NbN (Fm-3m), uniaxial tension along [111] superimposed on a constant hydrostatic pressure of 4 GPa, other stress components relaxed, stress and strain relative to the hydrostatic state / DFT (r2SCAN) (remark: in r2SCAN the structure is unstable, or nearly so, even before it's strained) / distance between the Nb-N neighbours that the load stretches most (at 27.5% tensile strain) 2.314 Å / distance between the Nb-N neighbours that the load stretches most (at 30% tensile strain) 2.332 Å / distance between the Nb-N neighbours that the load stretches most (at 32.5% tensile strain) 2.351 Å / distance between the Nb-N neighbours that the load stretches most (at 35% tensile strain) 2.372 Å / distance between the Nb-N neighbours that the load stretches most (at 37.5% tensile strain) 2.393 Å / distance between the Nb-N neighbours that the load stretches most (at 40% tensile strain) 2.415 Å